Computed values

| Compound | Case | Theory | Remark | Reaction energy (from the separated reactants to the adsorbed products) [eV] | Reaction energy (from the separated reactants to the separated products) [eV] | Desorption energy of the gaseous product [eV] |
|---|---|---|---|---|---|---|
| amorphous SiO2 with 4.1 F per nm² | reaction F* + Hf(MeCp)2Me(OMe) → Me* + Hf(MeCp)2F(OMe) (Hf(MeCp)2Me(OMe) = methoxo(methyl)bis(methylcyclopentadienyl)hafnium), 1.45 nm² cell | ωB97M-V//r2SCAN+rVV10 | not checked against measurements; one patch of a glass that a learned potential made; the slab has a lower form | -1.52 | -0.73 | 0.79 |